DFT results

Formula, System, Theory, N-Zr-N angle [degrees]
gaseous ZrCl2(NMe2)2⁺, "doublet, cation of: dichlorobis(dimethylamido)zirconium", ωB97X-D3(BJ), 95